Fe4Ir (I4/m), (100) surface, ending in Fe over Fe and Ir
functional: r²SCAN
sphere-integrated magnetisation of the outermost iron atoms: 3.13 μB
sphere-integrated magnetisation of the outermost iridium atoms: 0.78 μB

orthorhombic NbPd2(110) surface (#71), outermost layer NbPd2, subsurface NbPd2
functional: r²SCAN
γ_surf: 1.96 J m⁻²

orthorhombic Lu2Mo3O12, native lutetium interstitial (Lu_i)
functional: DD-RSH-CAM
transition level ε(+2/+3) measured from the VBM: 4.42 eV
transition level ε(+2/+3) measured down from the CBM: 3.51 eV
transition level ε(+1/+2) measured from the VBM: 5.49 eV
transition level ε(+1/+2) measured down from the CBM: 2.44 eV
transition level ε(0/+1) measured from the VBM: 6.40 eV
transition level ε(0/+1) measured down from the CBM: 1.53 eV

monoclinic InAl2As3 (#9), hydrogen in an interstitial position (H_i)
functional: r2SCAN+rVV10 with HSE06 band edges
transition level ε(−1/+1) measured from the VBM: 0.93 eV
transition level ε(−1/+1) measured down from the CBM: 1.11 eV

monoclinic Ca3HfZr2N6(100) surface (#12), outermost layer N, subsurface CaZr, N, N and CaHf
functional: r²SCAN
shift of the outer N atoms toward the vacuum, relative to the slab midplane: -0.11 Å

orthorhombic CdZnSe2 (#31), cadmium vacancy defect (v_Cd), at the allowed chemical potentials that minimize its formation energy
functional: r2SCAN+rVV10 with HSE06 band edges
remark: further charges may be stable
formation energy (EF = Eg/2): 1.30 eV

Ga7AlSb8 (F-43m), V on Ga's site, site 24g at 0.0 0.25 0.25
functional: r2SCAN+rVV10 with HSE06 band edges
remark: further charges may be stable
number of unpaired electrons per defect of charge 0: 2
number of unpaired electrons per defect of charge -1: 3

triclinic In2SiS3(100) surface (#2), outermost layer In, subsurface S, from the bulk band edges
functional: r2SCAN+rVV10
E_vac − E_VBM: 4.90 eV